Q: What does rev-vdW-DF2//r2SCAN+rVV10 give for tricarbonyl(cycloheptatriene)molybdenum adsorbed on a full inhibitor layer of trimethoxy(propyl)silane (bound by Si(nPr)(OMe)3 → SiC5H13O2* + CH3O*; 1.7 per nm²) on bare TiN(100) (1.78 nm² cell) (remark: not checked against measurements)?
A: The molecular ΔE_ads (negative for binding) is -0.61 eV.

Task: estimate the optB88-vdW//r2SCAN+rVV10 result for Ge2H6 adsorbed on amorphous HfO2 with 6.7 OH per 100 Å² of surface (1.19 nm² cell) (remark: not checked against measurements; one patch of a glass that a learned potential made).
Answer: molecular ΔE_ads (negative for binding) -0.69 eV

Task: estimate the rev-vdW-DF2//r2SCAN+rVV10 result for bis(ethylcyclopentadienyl)ruthenium adsorbed on hydroxylated hexagonal La2O3(0001), with 10.0 OH per nm² (1.20 nm² cell) (remark: not checked against measurements; the slab has a lower form; the surface has many forms, and lower ones may exist).
Answer: molecular ΔE_ads (negative for binding) -0.81 eV

Task: estimate the rev-vdW-DF2//r2SCAN+rVV10 result for MoCl5 adsorbed on a full inhibitor layer of FC6H4NH2 (bound by FC6H4NH2 + OH* → C6H5NF* + H2O; 3.6 per nm²) on amorphous Al2O3 with 7.2 OH per 100 Å² of surface (1.11 nm² cell) (remark: not checked against measurements; one patch of a glass that a learned potential made; the adsorbed precursor is ionized, so this holds only at about one per cell; the slab has a lower form).
Answer: molecular ΔE_ads (negative for binding) -0.64 eV

Task: estimate the rev-vdW-DF2//r2SCAN+rVV10 result for MoO2Cl2 adsorbed on a full inhibitor layer of butanethiol (bound by BuSH → C4H9S* + ½ H2; 6.1 per nm²) on bare W(110) (1.48 nm² cell) (remark: not checked against measurements; it binds more strongly between the inhibitors; the adsorbed precursor is ionized, so this holds only at about one per cell).
Answer: molecular ΔE_ads (negative for binding) -0.65 eV

Q: What does rev-vdW-DF2//r2SCAN+rVV10 give for Co(CO)3(NO) adsorbed on amorphous SiO2 with 4.1 OH per nm² (1.45 nm² cell) (remark: not checked against measurements; one patch of a glass that a learned potential made; the slab has a lower form)?
A: The molecular ΔE_ads (negative for binding) is -0.58 eV.

Q: What does RPBE//r2SCAN+rVV10 give for MoF6 adsorbed on Ru(0001), with a full layer of H in fcc hollows (1.01 nm² cell) (remark: not checked against measurements; a structure isn't fully relaxed)?
A: The molecular ΔE_ads (negative for binding) is 0.03 eV.

Task: estimate the rev-vdW-DF2//r2SCAN+rVV10 result for HfCl4 adsorbed on a full inhibitor layer of p-toluidine (bound by toluidine → C7H8N* + ½ H2; 4.0 per nm²) on bare Cu(111) (1.48 nm² cell) (remark: not checked against measurements).
Answer: molecular ΔE_ads (negative for binding) -0.31 eV

Task: estimate the HSE06-D3(BJ)//r2SCAN+rVV10 result for H2 adsorbed on Si(100)-(2×1), with one H on each dimer atom, carrying the product of Mo(cht)(CO)3 → Mo(cht)(CO)2* + CO (1.18 nm² cell) (remark: not checked against measurements).
Answer: molecular ΔE_ads (negative for binding) -0.07 eV

Task: estimate the rev-vdW-DF2//r2SCAN+rVV10 result for H2 adsorbed on amorphous TiO2 with 4.1 OH per nm², carrying the product of O-H* + MoCp2H2 → O-MoH(C5H5)2* + H2 (1.46 nm² cell) (remark: not checked against measurements; one patch of a glass that a learned potential made).
Answer: molecular ΔE_ads (negative for binding) -0.10 eV

Task: estimate the rev-vdW-DF2//r2SCAN+rVV10 result for MoO2Cl2 adsorbed on bare NiSi(010) surface, indexed in Pnma with b as the shortest axis (1.13 nm² cell) (remark: not checked against measurements; a structure isn't fully relaxed; includes a rearrangement of the surface; the adsorbed molecule has a nearly broken bond; the slab has a lower form).
Answer: molecular ΔE_ads (negative for binding) -3.11 eV

Task: estimate the optB88-vdW//r2SCAN+rVV10 result for HfCl4 adsorbed on bare (110) face of RuO2 (1.18 nm² cell) (remark: not checked against measurements; its electronic state is in doubt; r2SCAN+rVV10's magnetism here may be an artefact).
Answer: molecular ΔE_ads (negative for binding) -3.25 eV

Q: What does optB88-vdW//r2SCAN+rVV10 give for bis(ethylbenzene)molybdenum adsorbed on wz-CoO(0001) with 5.7 bridging OH nm⁻², as a model of the native oxide on cobalt (1.40 nm² cell) (remark: not checked against measurements; this method nearly closes the oxide's gap)?
A: The molecular ΔE_ads (negative for binding) is -1.23 eV.

Q: What does r2SCAN+rVV10 give for MoO2Cl2 adsorbed on a full inhibitor layer of benzoic acid (bound by PhCOOH → C7H5O2* + ½ H2; 2.0 per nm²) on Mo(110) (clean surface) (1.54 nm² cell) (remark: not checked against measurements)?
A: The molecular ΔE_ads (negative for binding) is -2.49 eV.

Task: estimate the HSE06-D3(BJ)//r2SCAN+rVV10 result for tetrakis(ethylmethylamido)hafnium adsorbed on 4H-SiC(0001), with one OH on each top Si atom (1.80 nm² cell) (remark: not checked against measurements; on the hexagonally stacked one of this polytype's two terraces).
Answer: molecular ΔE_ads (negative for binding) -0.85 eV